First-principles data

Ru-Pt compound Ru<sub>7</sub>Pt<sub>3</sub> (space group Amm2, no. 38), uniaxial strain ε = +1.2% along [001]; DFT (LDA); density of states within about 0.2 eV of the Fermi level: 1.023 states/eV per atom
AlTiBi2O6 (space group Amm2, #38); AM05; density of states within about 0.2 eV of the Fermi level: 0.306 states/eV per atom; largest spin moment on one atom: 0.000 μB
chromium iron cobalt silicide CrFeCoSi (space group F-43m, no. 216), at 20 gigapascals; DFT-r2SCAN (remark: doubtful); density of states within about 0.2 eV of the Fermi level: 0.481 states/eV per atom; mean Fermi velocity: 2.381 10⁵ m/s; spin polarisation near the Fermi level: 86.09 %; largest spin moment on one atom: 2.671 μB
SiGa (space group I-4m2, no. 119); SCAN; density of states within about 0.2 eV of the Fermi level: 0.409 states/eV per atom; mean Fermi velocity: 11.98 10⁵ m/s
TiCu (space group P-6m2); DFT (LDA); density of states within about 0.2 eV of the Fermi level: 0.974 states/eV per atom; mean Fermi velocity: 3.131 10⁵ m/s
barium iron molybdenum selenide Ba<sub>2</sub>FeMoSe<sub>6</sub> (space group I4/m, no. 87), at 3 gigapascals; DFT-PBEsol (remark: doubtful); density of states within about 0.2 eV of the Fermi level: 0.508 states/eV per atom; spin polarisation near the Fermi level: -67.50 %; largest spin moment on one atom: 2.454 μB
Y-Ag compound YAg<sub>2</sub> (space group I4/mmm, no. 139), using the ScAg<sub>2</sub> cell parameters; DFT-PBE; density of states within about 0.2 eV of the Fermi level: 0.390 states/eV per atom; mean Fermi velocity: 5.907 10⁵ m/s
Nb-Ru-Ir compound NbRu<sub>2</sub>Ir (space group Fm-3m, no. 225), using the NbRu<sub>2</sub>Al cell parameters; PW91; density of states within about 0.2 eV of the Fermi level: 1.971 states/eV per atom; mean Fermi velocity: 2.404 10⁵ m/s
A15 Nb3Ga (space group Pm-3n); RPBE; density of states within about 0.2 eV of the Fermi level: 1.534 states/eV per atom
ordered SnS<sub>0.5</sub>SeTe<sub>0.5</sub> (space group P3m1, no. 156), using the Mo<sub>2</sub>SSe<sub>2</sub>Te cell parameters; PBE+D3(BJ); density of states within about 0.2 eV of the Fermi level: 0.487 states/eV per atom
Nb-W-Mo compound NbW<sub>3</sub>Mo<sub>2</sub> (space group Amm2, no. 38), uniaxial strain ε = +1.5% along [010]; DFT-PBEsol; density of states within about 0.2 eV of the Fermi level: 0.444 states/eV per atom; energy relative to the unstrained cell: 3.542 meV/atom; uniaxial stress, positive in tension: 4.953 GPa
MgHg2ZnO4 (space group Pmmm), at 4 GPa; BLYP; density of states within about 0.2 eV of the Fermi level: 0.130 states/eV per atom
gold vanadium oxide AuVO<sub>2</sub> (space group R-3m, no. 166), uniaxial strain ε = +1.5% along [0001]; PBE+D3(BJ); density of states within about 0.2 eV of the Fermi level: 0.398 states/eV per atom; mean Fermi velocity: 3.112 10⁵ m/s; spin polarisation near the Fermi level: 75.40 %; largest spin moment on one atom: 0.968 μB; energy relative to the unstrained cell: 0.211 meV/atom; uniaxial stress, positive in tension: 0.664 GPa
Ca-Ag-Pb-Bi compound Ca<sub>4</sub>Ag<sub>2</sub>PbBi (space group R-3m, no. 166); DFT-PBEsol; density of states within about 0.2 eV of the Fermi level: 0.287 states/eV per atom
AuSb4 (space group C2/c); DFT-r2SCAN; density of states within about 0.2 eV of the Fermi level: 0.461 states/eV per atom
FeB-type TiSi (space group Pnma, no. 62), uniaxial strain ε = -0.8% along [010]; DFT-r2SCAN; density of states within about 0.2 eV of the Fermi level: 0.280 states/eV per atom; energy relative to the unstrained cell: 0.755 meV/atom; uniaxial stress, positive in tension: -1.817 GPa
platinum iridium nickel silicide PtIrNi<sub>2</sub>Si<sub>4</sub> (space group Pm, no. 6); vdW-DF2; density of states within about 0.2 eV of the Fermi level: 0.275 states/eV per atom
YbScSi2 (space group Amm2), +1.5% biaxial strain in the (100) plane, other dimensions held; DFT-PBE (remark: doubtful); density of states within about 0.2 eV of the Fermi level: 0.591 states/eV per atom; mean Fermi velocity: 3.427 10⁵ m/s; energy relative to the unstrained cell: 4.748 meV/atom
AgGaOS (space group Pmm2, no. 25), -3.6% equibiaxial strain in (010), other strain components zero; DFT-PBEsol; density of states within about 0.2 eV of the Fermi level: 0.113 states/eV per atom; energy relative to the unstrained cell: 33.24 meV/atom; mean in-plane stress, positive in tension: -9.207 GPa
BiP<sub>3</sub>Se<sub>2</sub>Te<sub>4</sub> (space group Imm2, no. 44); TPSS; density of states within about 0.2 eV of the Fermi level: 0.486 states/eV per atom
Mg2GeZnS4 (space group P4mm, #99); DFT-PBE; density of states within about 0.2 eV of the Fermi level: 0.049 states/eV per atom
MoReTe4 (space group P-6m2); rVV10; density of states within about 0.2 eV of the Fermi level: 0.656 states/eV per atom
NiZnInBi (space group P3m1), +1.5% biaxial strain in the (0001) plane; DFT (LDA); density of states within about 0.2 eV of the Fermi level: 0.387 states/eV per atom; mean Fermi velocity: 8.131 10⁵ m/s; mean in-plane stress, positive in tension: 2.221 GPa
NaCl-type ErS; DFT-PBEsol (remark: not the ground state); density of states within about 0.2 eV of the Fermi level: 7.494 states/eV per atom; mean Fermi velocity: 0.310 10⁵ m/s; spin polarisation near the Fermi level: -97.50 %; largest spin moment on one atom: 2.296 μB